Compound	Case	Functional	Remark	Result
amorphous Ga-Zn oxide (Ga:Zn = 1:2)	O atom (bonded to 1 Ga and 3 Zn; 3.94 Å from the defect) at interstitial H (charge +1; as a hydroxyl; nearest metals Zn at 2.2 Å, Ga at 2.5 Å, Zn at 2.5 Å, Zn at 2.9 Å and Ga at 3.0 Å)	HSE06 on r2SCAN geometries	such values missed their lab check; a learned potential made the glass; the sign means little, as η is near 1	¹⁷O quadrupolar coupling constant C_Q -2.54 MHz
amorphous multicomponent oxide with In, Ga and Zn cations in a mole ratio of 1:1:2	O atom (bonded to 1 In, 1 Ga and 1 Zn; 3.24 Å from the defect) at interstitial H (charge -1; as a hydroxyl; nearest metals Zn at 2.2 Å, In at 2.4 Å, Zn at 2.4 Å, Zn at 2.7 Å and Zn at 3.0 Å)	DFT (r2SCAN)	such values missed their lab check; a learned potential made the glass; it may ionize in a larger cell; metals trap two of the electrons, and in HSE06 such forms are almost never as stable as charge +1; the sign means little, as η is near 1	¹⁷O quadrupolar coupling constant C_Q -4.40 MHz; quadrupolar asymmetry 0.90
amorphous multicomponent oxide with In, Ga and Zn cations in a mole ratio of 1:4:1	O atom (neighbours Ga at 1.91 Å (which has 4 O), Ga at 1.94 Å (5 O), Ga at 2.04 Å (5 O), In at 2.51 Å (6 O); 2.64 Å from the defect) at an O vacancy holding one H (charge +1; as H on metal; the missing O was bonded to 2 Ga; nearest metals Ga at 1.8 Å, Ga at 2.4 Å, Zn at 2.7 Å, Ga at 2.9 Å and Zn at 3.0 Å)	LAK on r2SCAN geometries	such values missed their lab check; a learned potential made the glass	¹⁷O quadrupolar coupling constant C_Q 3.73 MHz; quadrupolar asymmetry 0.77
amorphous In-Zn-O with In:Zn = 1:5	O atom (bonded to 1 In and 3 Zn; 3.88 Å from the defect) (the higher in coupling of 2 such) at interstitial H (charge +1; as a hydroxyl; nearest metals Zn at 2.3 Å, Zn at 2.4 Å, Zn at 2.8 Å, Zn at 2.8 Å and Zn at 2.8 Å)	DFT (r2SCAN)	such values missed their lab check; a learned potential made the glass; the sign means little, as η is near 1	¹⁷O quadrupolar coupling constant C_Q 1.17 MHz; quadrupolar asymmetry 0.96
amorphous-phase In₂O₃	O atom (bonded to 3 In at 2.00 to 2.11 Å), quenched sample no. 7, free of defects	DFT (r2SCAN)	such values missed their lab check; a learned potential made the glass	¹⁷O quadrupolar coupling constant C_Q 5.22 MHz; quadrupolar asymmetry 0.77
amorphous In-Ga-O with In:Ga = 3:1	O atom (bonded to 2 In and 1 Ga; 3.05 Å from the defect) at interstitial H (charge -1; as H on metal; nearest metals In at 1.7 Å, In at 2.0 Å, In at 3.0 Å, In at 3.3 Å and In at 3.4 Å)	LAK on r2SCAN geometries	such values missed their lab check; a learned potential made the glass; usually not the lowest form at this charge	¹⁷O quadrupolar coupling constant C_Q 4.42 MHz
amorphous Ga-Zn-O with Ga:Zn = 2:1	O atom (bonded to 2 Ga and 3 Zn at 1.93 to 2.30 Å), quenched sample no. 8, free of defects	DFT (r2SCAN)	such values missed their lab check; a learned potential made the glass	¹⁷O quadrupolar coupling constant C_Q 1.89 MHz; quadrupolar asymmetry 0.80
amorphous multicomponent oxide with In, Ga and Zn cations in a mole ratio of 1:3:6	O atom (bonded to 1 In and 3 Zn; 2.54 Å from the defect) at interstitial H (charge -1; as H on metal; nearest metals Zn at 1.7 Å, Zn at 1.8 Å, Zn at 1.9 Å, Zn at 2.4 Å and Ga at 3.1 Å)	LAK on r2SCAN geometries	such values missed their lab check; a learned potential made the glass; usually not the lowest form at this charge; includes a lasting rearrangement of the glass	¹⁷O quadrupolar coupling constant C_Q 2.00 MHz
amorphous In-Ga-O with In:Ga = 1:5	O atom (bonded to 1 In and 2 Ga; 3.35 Å from the defect) at an O vacancy (charge +2; the missing O was bonded to 3 Ga; nearest metals Ga at 1.6 Å, Ga at 2.0 Å, Ga at 2.1 Å, In at 2.9 Å and Ga at 3.6 Å)	HSE06 on r2SCAN geometries	such values missed their lab check; a learned potential made the glass; the sign means little, as η is near 1	¹⁷O quadrupolar coupling constant C_Q -3.77 MHz
amorphous In-Ga-O with In:Ga = 1:2	O atom (bonded to 3 Ga; 2.82 Å from the defect) at an O vacancy holding one H (charge -1; as H on metal; the missing O was bonded to 3 Ga; nearest metals Ga at 1.6 Å, In at 2.2 Å, Ga at 2.3 Å, Ga at 2.9 Å and Ga at 3.4 Å)	LAK on r2SCAN geometries	such values missed their lab check; a learned potential made the glass; metals trap two of the electrons, and in HSE06 such forms are almost never as stable as charge +1	¹⁷O quadrupolar coupling constant C_Q 4.81 MHz
amorphous multicomponent oxide with In, Ga and Zn cations in a mole ratio of 4:1:1	O atom (bonded to 2 In, 1 Ga and 1 Zn at 1.85 to 2.39 Å), quenched sample no. 5, free of defects	DFT (r2SCAN)	such values missed their lab check; a learned potential made the glass	¹⁷O quadrupolar coupling constant C_Q 3.95 MHz; quadrupolar asymmetry 0.51
amorphous-phase Ga₂O₃	O atom (bonded to 3 Ga; 2.30 Å from the defect) at an O vacancy holding two H (charge 0; as two H on metals; the missing O was bonded to 3 Ga; nearest metals Ga at 1.7 Å, Ga at 2.1 Å, Ga at 2.9 Å, Ga at 3.2 Å and Ga at 3.5 Å)	DFT (r2SCAN)	such values missed their lab check; a learned potential made the glass	¹⁷O quadrupolar coupling constant C_Q 5.51 MHz; quadrupolar asymmetry 0.46